With HSE06 hybrid DFT, we obtain for ZnIn2Te2Se2 (space group #5) a theoretical min. direct gap of 1.49 eV, a theoretical band gap in the presence of spin-orbit coupling of 1.34 eV and a theoretical SOC-corrected minimum direct gap of 1.34 eV. Calculations on SrCuAg (space group #187) with r2SCAN meta-GGA yield a rigidity modulus of 19.8 GPa, a Young modulus of 52.1 GPa, a ν of 0.31, a density ρ of 5.88 g cm⁻³, a K of 44.1 GPa and a universal elastic anisotropy (AU) of 0.33.